r2SCAN meta-GGA predicts that Ag2Br2F (Pnma, #62) has a product of resistivity and electron mean free path along the least favourable axis of 93.4 ×10⁻¹⁶ Ω m².
r2SCAN meta-GGA gives Mn3Zr3S8 (R-3m) a product of resistivity and electron mean free path along the least favourable axis of 84.2 ×10⁻¹⁶ Ω m² and a charge-current spin polarization Pj of -16 %.
r2SCAN meta-GGA gives LaPd5Al2 (Immm, #71) a product of resistivity and electron mean free path along the least favourable axis of 20.4 ×10⁻¹⁶ Ω m².
r2SCAN meta-GGA gives Zr3Ir2PdZn2Al (Amm2, #38) a product of resistivity and electron mean free path along the least favourable axis of 19.3 ×10⁻¹⁶ Ω m².